First-principles data

An H atom (neighbours Ga at 1.67 Å (which has 4 O), Zn at 1.77 Å (3 O); nearest O at 2.93 and 2.95 Å) at an O vacancy holding two H (charge +2; as one H on metal and a hydroxyl; the missing O was bonded to 1 In, 1 Ga and 1 Zn; nearest metals Zn at 1.9 Å, Ga at 2.1 Å, In at 2.9 Å, Ga at 3.3 Å and Ga at 3.3 Å) in amorphous In-Ga-Zn oxide (In:Ga:Zn = 1:2:1) was studied in LAK on r²SCAN geometries (remark: such values missed their lab check, which had only other elements; a learned potential made the glass), where its ²H quadrupole coupling C_Q (eQV_zz/h) equals 0.072 MHz and its electric field gradient asymmetry parameter equals 0.26.

An In atom (bonded to 5 O; 3.19 Å from the defect) at interstitial H (charge -1; as a hydroxyl; nearest metals In at 2.2 Å, Zn at 2.3 Å, Zn at 2.3 Å, Zn at 2.5 Å and Zn at 2.8 Å) in In-Zn-O in the amorphous phase (In:Zn at. ratio 1:1) was studied in r2SCAN (remark: such values missed their lab check, which had only other elements; a learned potential made the glass; it may ionize in a larger cell; metals trap two of the electrons, and in HSE06 such forms are almost never as stable as charge +1), where its ¹¹⁵In quadrupolar coupling constant C_Q equals -198 MHz and its electric field gradient asymmetry parameter equals 0.41.

A complex of C replacing N and C replacing N in sinoite (disilicon dinitride oxide) (charge 0, spin 1, about C1 symmetry, nucleus: Si with 1 O at 1.63 Å, 2 N at 1.72 to 1.73 Å and 1 C at 1.80 Å, 3.55 Å from the atom with the most spin) was studied in HSE06 (remark: the isotropic part lacks core polarization), where its smallest-magnitude principal value of the ²⁹Si hyperfine tensor equals 17.9 MHz, its ²⁹Si principal hyperfine coupling constant (intermediate in magnitude) equals 19.6 MHz and its largest-magnitude principal value of the ²⁹Si hyperfine tensor equals 20.4 MHz.

Nb on Zr's site next to Y on Zr's site in monoclinic ZrO2 (P21/c) (in its lowest form at each charge) was studied in HSE06 (remark: not checked against measurements), where its lowest eigenvalue of the elastic dipole tensor in charge state 0 (positive for lattice expansion) equals 0.6 eV, its intermediate eigenvalue of the elastic dipole tensor in charge state 0 (positive for lattice expansion) equals 3.1 eV and its largest principal value of the elastic dipole tensor in charge state 0 (positive for lattice expansion) equals 5.4 eV.